First-principles data

(11-20)-oriented TaTi₂SiC₄ surface (P3m1, #156), 4.9 Å film by r2SCAN+D3(BJ) => calculated band gap 0.00 eV
(100)-oriented YIrZn surface (Cmcm, #63), 6.2 Å film by HSEsol => calculated band gap 0.00 eV
(101)-oriented CuSn₄ surface (P4/nbm, #125), 6.4 Å film by N12 => calculated band gap 0.00 eV
(10-11)-oriented Co₃Ni₂ surface (R-3m, #166), 6.3 Å film by PBEsol => calculated band gap 0.00 eV
Mg₆AuBi₂ (P-62m, #189) by HISS => calculated band gap 0.00 eV
IrPS₃Se (C2/m, #12) by rev-vdW-DF2 => calculated band gap 1.31 eV
Fe₁₀Si, (100)-oriented film, about 10 Å thick, with Ru for the outermost Fe by HSE06 => calculated band gap 0.00 eV
(101)-oriented Mg₄Sc₅Rh surface (P4/mmm, #123), 9.6 Å film by r2SCAN+rVV10 => calculated band gap 0.00 eV
ordered PbS₀.₆Se₀.₄ (C2/m, #12) by r2SCAN => calculated band gap 0.68 eV
Sr₄Mg₃Zn₂, (110)-oriented film, about 8 Å thick (on the ordered crystal's own axes) by r2SCAN => calculated band gap 0.00 eV
Mg₂Zn₃S₄Se (Cm, #8) by HSE06 => calculated band gap 3.21 eV
(101)-oriented Nb₂Rh surface (I4/mcm, #140), 8.0 Å film by vdW-DF-C09 => calculated band gap 0.00 eV
SbSeCl (C2/m, #12), 2D form, 2 layers by HSE06+D3 => calculated band gap 1.68 eV
(010)-oriented WGeAs surface (C2/m, #12), 4.9 Å film by HSE06 => calculated band gap 0.00 eV
Au₃Ga₂Al, (001)-oriented film, about 10 Å thick ({001} on the underlying tetragonal axes), with Pt for the outermost Au by r2SCAN-L => calculated band gap 0.00 eV
MgZnTe2 (Fdd2) by r2SCAN+D3(BJ) => calculated band gap 2.39 eV